Simulation summary

* CuNbF₈ (P-1, triclinic): r²SCAN+rVV10 net magnetization 0.00 Bohr magnetons per atom
* Mo₂N₃ (P6₃/mmc, hexagonal): r²SCAN+rVV10 net magnetization 0.00 Bohr magnetons per atom
* Zr₄N₃ (C2/m, monoclinic): DFT (r2SCAN) net magnetization 0.00 Bohr magnetons per atom
* ThB2C2 (P4/mbm): DFT (r2SCAN) net magnetization 0.00 Bohr magnetons per atom
* SnTe₃ (R-3m, rhombohedral): DFT (r2SCAN) net magnetization 0.00 Bohr magnetons per atom
* Ru2Be (P-3m1): DFT (r2SCAN) net magnetization 0.00 Bohr magnetons per atom
* Y₃Tl₂C₂ (R-3m, rhombohedral): DFT (r2SCAN) net magnetization 0.00 Bohr magnetons per atom
* lithium hafnate (Cmmm, orthorhombic): DFT (r2SCAN) net magnetization 0.00 Bohr magnetons per atom
* NbSiP (Pnma, orthorhombic): DFT (r2SCAN) net magnetization 0.00 Bohr magnetons per atom
* CaMg2AsP (P21/m): DFT (r2SCAN) net magnetization 0.00 Bohr magnetons per atom
* Tc₃C₂ (R-3m, rhombohedral): DFT (r2SCAN) net magnetization 0.00 Bohr magnetons per atom
* Y3BiO6 (R-3): r²SCAN+rVV10 net magnetization 0.00 Bohr magnetons per atom
* lithium indium oxide (Pnma, orthorhombic): r²SCAN+rVV10 net magnetization 0.00 Bohr magnetons per atom
* TlTaO₃ (Pm-3m, cubic): DFT (r2SCAN) net magnetization 0.00 Bohr magnetons per atom
* KIr₃O₆ (Cmcm, orthorhombic): DFT (r2SCAN) net magnetization 0.00 Bohr magnetons per atom
* ordered Sr₀.₅Ca₀.₅YCoRuSi₂ (P4mm, tetragonal): DFT (r2SCAN) (remark: the magnetic order is undecided) net magnetization 0.00 Bohr magnetons per atom
* Cd₃₁Be₇Ga₂S₄₀ (P1, triclinic): r²SCANh net magnetization 0.00 Bohr magnetons per atom
* Ca₃Mg₄₅N₃₂ (R3, rhombohedral): r²SCANh net magnetization 0.00 Bohr magnetons per atom
* Rb₂Ba₄Nb₁₁O₂₂ (I4/mmm, tetragonal): DFT (r2SCAN) net magnetization 0.00 Bohr magnetons per atom
* NaDyO₂ (R-3m, rhombohedral): r²SCAN+rVV10 (remark: 4f moments left out) net magnetization 0.00 Bohr magnetons per atom
* Y₃Mg₂AlSi₂O₁₂ garnet (I4₁/acd, tetragonal): DFT (r2SCAN) net magnetization 0.00 Bohr magnetons per atom
* Mg₂CdTeSe₂ (Imm2, orthorhombic): r²SCAN+rVV10 net magnetization 0.00 Bohr magnetons per atom
* Al3Si (Pm-3m): DFT (r2SCAN) net magnetization 0.00 Bohr magnetons per atom
* Cs2AgBiCl6 double perovskite (Fm-3m): HSEsol net magnetization 0.00 Bohr magnetons per atom